Calculated properties

Compound & Theory & Remark & Log10 of the desorption rate constant in s⁻¹ (200 °C) & Log10 of the desorption rate constant in s⁻¹ (300 °C) & Log10 of the desorption rate constant in s⁻¹ (400 °C) \\
\hline
RhAl(110) slab with Al/Rh termination carrying adsorbed Al(N(CH$_3$)$_2$)Cl$_2$ & detailed balance with unit sticking on RPBE//rev-vdW-DF2 & the same calculation in rev-vdW-DF2 missed its lab check on binding energies & 8.4 & 10.0 & 11.2 \\
SiH4 adsorbed on Si-terminated CoSi2(111) & detailed balance with unit sticking on rev-vdW-DF2 & this method missed its lab check on binding energies; an adsorbed state has a lower form, perhaps behind a barrier & 11.8 & 12.0 & 12.1 \\